Simulation summary

We ran DFT-r2SCAN on a nanosheet of ordered ReS₀.₅Se₀.₅Te in P-1, #2 (2 layers thick) and found that its average electron effective mass is 1.53 m_0.

When the (1 0 0) surface of Ir$_2$Si$_2$Sr in No. 139 (slab thickness = 16.4 Å) is calculated with DFT-r2SCAN, the calculated bandgap is 0.00 eV.

When the (0 0 1) surface of In$_2$Zr in No. 141 (slab thickness = 13.6 Å) is calculated with DFT (LDA) (remark: doubtful: it includes the strain energy of another functional's geometry), the specific surface energy is 1.32 J m-2.

When BaSrNiSbO₆ in F4̄3m, #216 is calculated with DFT-r2SCAN, the B$_0$ is 160 GPa.

When a neutral Ni vacancy ($\mathrm{V_{Ni}}$) in CuNiZr$_4$ in No. 97 (supercell size: 24 atoms) is calculated with DFT-PBEsol, the density of states N(E) averaged over approximately E$_F$ ± 0.4 eV is 1.153 states/eV per atom.

When a (001) film of AgSnMnTe3 (about 9 Å thick (on the ordered crystal's own axes)) is calculated with DFT-r2SCAN, the net spin moment is 0.67 μB/atom.

When Ba$_3$MoO$_9$W in No. 161 is calculated with DFT-PBEsol, the Ba$_3$W$_2$O$_9$–Ba$_3$Mo$_2$O$_9$ mixing energy (R-3c endmembers as reference) is -1.025 meV per atom and the reciprocal of the direction-averaged inverse hole effective mass is 4.616 m_0.

When the (11-20) surface of CCrNZr in No. 160 (slab thickness = 6.3 Å) is calculated with HSE12s (remark: not the ground state), the calculated bandgap is 0.00 eV.

We ran DFT-PBEsol on Au$_4$InSrZn in No. 119 (remark: without LO-TO splitting) and found that its top zone-centre optical mode is 201 cm^-1.

When neutral antisite Y on the Mg sublattice ($\mathrm{Y_{Mg}}$) (site 1 of 3) in CaMg$_5$Y$_4$ in No. 123 (40 atoms per supercell, pure elements as reference) is calculated with r2SCAN+D3(BJ) (remark: doubtful: it includes the strain energy of another functional's geometry), the formation enthalpy is 0.88 eV.

When Ge substituting for As (site 5 of 6) in In3Ga4PAs6 in Cm (5.56% Ge) is calculated with DFT-HSE06, the calculated maximum gap around the Fermi energy is 0.470 eV and the calculated energy gap between occupied and unoccupied states is 0.000 eV.

When La substituting for Sr (12-fold site) in Ba11Sr3 in C2/m (1 in 6) is calculated with BEEF-vdW (remark: doubtful: it includes the strain energy of another functional's geometry), the ΔE$_{sub}$ is 0.57 eV.